According to DFT-r2SCAN, the 4H-SiC/amorphous In0.7B0.3O1.09N0.27 interface (remark: a learned potential made the glass) has an insulator's optical permittivity of 4.208.